[DFT (r2SCAN)] trigonal ordered Sr₀.₅Ca₀.₅CuP in P-3m1, no. 164: density of states within about 0.2 eV of the Fermi level = 0.092 states/eV per atom
[hybrid DFT (HSE06)] tetragonal La2 Pd1 Rh2(101) surface in P4/mbm, no. 127, 5.1 Å thick layer: density of states within about 0.2 eV of the Fermi level = 0.390 states/eV per atom
[DFT-PBEsol] orthorhombic Ru1 Ti2(010) surface in Cmcm, no. 63, 13.2 Å thick layer: density of states within about 0.2 eV of the Fermi level = 1.113 states/eV per atom
[DFT-PBEsol] hexagonal Pt1 Sn1 Y1(10-10) surface in P-62m, no. 189, 19.3 Å thick layer: density of states within about 0.2 eV of the Fermi level = 0.462 states/eV per atom
[WC] tetragonal Mg2 Sn5(100) surface in P4/mbm, no. 127, 15.6 Å thick layer: density of states within about 0.2 eV of the Fermi level = 0.433 states/eV per atom
[optB88-vdW] Ag1 Au1 Sc1, film with its surfaces parallel to the (110) planes, approximately 7 Å thick: density of states within about 0.2 eV of the Fermi level = 0.690 states/eV per atom
[DFT-PBEsol] As1 Rh1, film with its surfaces parallel to the (100) planes, ~11 Å thick, outermost As replaced by P: density of states within about 0.2 eV of the Fermi level = 0.558 states/eV per atom
[r2SCAN+D3(BJ)] orthorhombic ordered Hf₀.₅Zr₀.₅N(100) surface in Pmmn, no. 59, 14.1 Å thick layer: density of states within about 0.2 eV of the Fermi level = 0.379 states/eV per atom
[r2SCAN+D3(BJ)] monoclinic Ta2 Te3 in C2/m, no. 12, two-dimensional (2D) nanosheet, 2 layers thick: density of states within about 0.2 eV of the Fermi level = 0.349 states/eV per atom
[DFT-PBEsol] monoclinic Ag1 Cu9 in C2/m, no. 12: density of states within about 0.2 eV of the Fermi level = 0.301 states/eV per atom, shear modulus (Hill average) = 54.80 GPa, Young's modulus (Hill average) = 147.7 GPa, Poisson's ratio (Hill average) = 0.347, longitudinal speed of sound in a polycrystal = 4.967 km/s, transverse speed of sound in a polycrystal = 2.401 km/s
[r2SCAN+rVV10] trigonal Co1 O8 Re2 in P-3m1, no. 164, two-dimensional (2D) nanosheet, layer count 1: density of states within about 0.2 eV of the Fermi level = 0.267 states/eV per atom, spin polarisation near the Fermi level = -100 %, largest spin moment on one atom = 2.706 μB
[GAM] orthorhombic Co7 Rh3(110) surface in Amm2, no. 38, 7.8 Å thick layer: density of states within about 0.2 eV of the Fermi level = 1.060 states/eV per atom, spin polarisation near the Fermi level = -71.60 %, largest spin moment on one atom = 2.041 μB